DFT results

compound	symmetry	system	functional	static dielectric constant ε_0
CdZn3S4	R3m	at p = 6 GPa	DFT-PBEsol	9
PNSe	P32	-	DFT-PBEsol	13
MgZnSe2	Pmc21	-	DFT-PBEsol	9
BaMg3Te4	P63/mmc	-	DFT (r2SCAN)	23